| compound | symmetry | system | functional | remark | result |
|---|---|---|---|---|---|
| CoCl$_{2}$(10$\bar{1}$4) | - | reaction Co* + Cl* + HNMe2(g) → Co(NMe2)* + HCl(g) at a top Co atom (originally bonded to 5 Cl), 1.49 nm² surface cell | RPBE//r2SCAN+rVV10 | not checked against measurements | ligand uptake energy (negative = exothermic) 0.92 eV |
| orthorhombic Pca2₁ ZrO$_{2}$ | - | coherent with the (111) plane of the polar phase at 0% biaxial strain, in its own most stable orientation | PBEsol | not checked against measurements | film energy relative to the polar orthorhombic phase (Pca2_1) film 0.0 meV per formula unit |
| monoclinic HfO$_{2}$ | - | rhodium at an interstitial site, net magnetization 0 μB (q = +3), 1 μB (q = +2) | r2SCAN | a lower electronic state was found; such values missed their lab check | 0 K emission peak width (FWHM) for capture of a CBM electron by the +3 charge state 0.63 eV |
| C15 ScNi$_{2}$ | - | r2SCAN-relaxed structure | r2SCAN + Boltzmann transport with a constant relaxation time | this method missed its lab check on Hall coefficients for a constant mean free path | weak-field ordinary Hall coefficient at 295 K 3.37 ×10⁻¹⁰ m³/C |
| Au$_{3}$Cd intermetallic | Pm$\bar{3}$m | r2SCAN-relaxed structure | LAK + Boltzmann transport with a constant mean free path | the same calculation in r2SCAN missed its lab check | weak-field ordinary Hall coefficient at 295 K -0.526 ×10⁻¹⁰ m³/C |
| aqueous conversion of [Ce(C3H3O4)(OH)(H2O)6]²⁺ (square antiprismatic, singlet, ligand bound by 1 carboxyl O, protonated at carboxyl O) to [Ce(C3H3O4)(OH)(H2O)6]²⁺ (tricapped trigonal prismatic, singlet, ligand bound by 2 carboxyl O, protonated at carboxyl O) | - | ligand, in any protonation state: malonate | PBE0-D3(BJ)/SMD//B3LYP-D4 with no outer waters | not checked against measurements | change in standard Gibbs free energy at 25 °C 10.2 kJ/mol |
| SiBrCl$_{3}$ on Si-terminated TaSi$_{2}$(10$\bar{1}$2) | - | - | r2SCAN+rVV10//rev-vdW-DF2 | the same calculation in rev-vdW-DF2 missed its lab check | adsorbate binding energy (negative = attractive) -0.46 eV; formation energy referenced to gas-phase HCl, SiH$_{4}$, HBr and H$_{2}$ -3.72 eV |
| In-Ga-Zn oxide (amorphous, 1:4:1 metal atomic ratio) | - | In atom (bonded to 5 O at 2.03 to 2.26 Å), pristine structure from quench run 1 | HSE06 on r2SCAN geometries | such values missed their lab check, which had only other elements; a learned potential made the glass; the sign means little, as η is near 1 | quadrupole coupling constant C_Q of ¹¹⁵In -254 MHz |
| interstitial H in non-crystalline In-Ga oxide of metal ratio In:Ga = 3:1 | - | - | DD-PBE0 | a learned potential made the glass; not checked against measurements; leaves out levels buried in the valence band; some of its traps are shallow in r2SCAN, and may ionise in a larger cell | standard deviation over sites of the filled Kohn-Sham defect level (charge -1, as a hydroxyl beside two trapped electrons) 0.39 eV |
| dissociation of adsorbed Mo(NH$_{2}$)F into adsorbed Mo(NH)F and H on Mo/N-terminated β-Mo$_{2}$N(001) | - | - | rev-vdW-DF2 | this method puts whole depositions too far uphill | ΔE$_{r}$ (each adsorbed species calculated separately) -0.21 eV |
| amorphous In-Ga-Zn oxide (In:Ga:Zn = 5:1:3) | - | O atom (neighbours Zn at 1.96 Å (which has 4 O), Zn at 2.02 Å (5 O), In at 2.13 Å (6 O), In at 2.16 Å (6 O)), defect-free, quenched sample 2, 1 eV broadening, energy scale calibrated to ZnO's measured peak | r2SCAN with a full core hole | not checked against measurements; a learned potential made the glass | O K-edge XANES peak height (absolute cross section, peak 1 of 2) 0.86 Mb; O K-edge XAS intensity at the top of peak 2 of 2 (as a cross section) 0.99 Mb |
| CH$_{3}$Cl adsorbed on an aluminum-terminated γ-TiAl(110) slab | - | - | optB88-vdW//rev-vdW-DF2 | the same calculation in rev-vdW-DF2 missed its lab check | adsorbate binding energy (negative = attractive) -0.37 eV; E$_{f}$ [CH$_{4}$(g)/HCl(g)/H$_{2}$(g) reference] 0.46 eV |